Computed values

Crystal  Case  Functional  Remark  Transition level above the valence band top at +2% biaxial strain in the (001) plane in the most favourable orientation (+2/0) [eV]
periclase (magnesia)  Ga(Mg)-Hᵢ complex, global-minimum configuration found for each charge state  HSE06  the pair may not be bound; it may have changed its form; not checked against measurements  3.978